Calculated properties

FrCrSe₂ in R3m, No. 160, P_{Se} (site 1 of 2), 1-in-14 replacement by PBEsol+SOC => total magnetization of the cell 20.02 Bohr magnetons, max. atomic spin moment ms 3.056 Bohr magnetons, maximum absolute site-resolved orbital moment m_orb 0.004 Bohr magnetons
CsRbAgSb in P2₁/m, No. 11, V_{Rb}×, supercell of 32 atoms by DSH => total magnetization of the cell 1 Bohr magnetons, max. atomic spin moment ms 0.132 Bohr magnetons
cubic CaSiO₃ perovskite in Pm3̄m, No. 221, Bi_{Si}, 1-in-8 replacement by DFT-PBEsol (remark: doubtful) => total magnetization of the cell 0.481 Bohr magnetons, max. atomic spin moment ms 0.103 Bohr magnetons
GaAlS₃ in R32, No. 155, V_{Al}×, supercell of 70 atoms by DFT (r2SCAN) (remark: doubtful) => total magnetization of the cell 3 Bohr magnetons
Cs₂NaTlF₆ in Fm3̄m, No. 225, O_{F}, doped with 16.7% oxygen by SCAN => total magnetization of the cell 1 Bohr magnetons, max. atomic spin moment ms 0.811 Bohr magnetons
ZrMo₂O₈ in P3̄m1, No. 164, Cu_{Mo}, doped with 16.7% copper by DFT (LDA) => total magnetization of the cell 5 Bohr magnetons, max. atomic spin moment ms 1.440 Bohr magnetons
CsKNiC₄N₄ in C2/c, No. 15, V_{N}× (site 1 of 2), supercell of 44 atoms by DFT (r2SCAN) => total magnetization of the cell 1 Bohr magnetons, max. atomic spin moment ms 0.221 Bohr magnetons
NbCo₂ in Fd3̄m, No. 227, Cr_{Nb}, 1-in-8 replacement by DFT-PBEsol (remark: doubtful) => total magnetization of the cell 6.136 Bohr magnetons
MnNiZn6 in P4/mmm, Co substituting for Ni, 1 in 4 by DFT (r2SCAN) (remark: doubtful) => total magnetization of the cell 14.82 Bohr magnetons
LiNbO₂ in P6₃/mmc, No. 194, Ag_{Nb}, 1-in-8 replacement by DFT (r2SCAN) => total magnetization of the cell 2 Bohr magnetons, max. atomic spin moment ms 0.279 Bohr magnetons
MnBi2Se4 in I41/amd, neutral Se-on-Bi antisite, 28-atom cell by DFT-PBEsol (remark: doubtful) => total magnetization of the cell 0.129 Bohr magnetons, max. atomic spin moment ms 4.076 Bohr magnetons
K2Ag2ZrS4 in C2, neutral Zr vacancy, 36-atom cell by hybrid DFT (HSE06) (remark: doubtful) => total magnetization of the cell 4 Bohr magnetons